ordered W₀.₅Mo₀.₅Se₂, nanosheet, strained +4.5% along both in-plane axes | HSE06@PBE | E_vac − E_CBM: 3.85 eV
tetragonal Mn₂AgAl (space group P4/mmm, no. 123), ↑↓↑↓ spin stacking of (100) planes | DFT (PBEsol) | magnetization M: 0.00 μB/atom
tetragonal KLaSn₂O₆ (space group P4/mmm, no. 123), initial symmetry: Cm (No. 8) | DFT (PBE) | calculated lowest direct band-gap energy E_dir: 2.155 eV
tetragonal SiO₂ (space group I4₁/amd, no. 141) | vdW-DF-C09 (remark: doubtful: it includes the strain energy of another functional's geometry) | energy difference ΔE with respect to the P21 phase: -72.36 meV/atom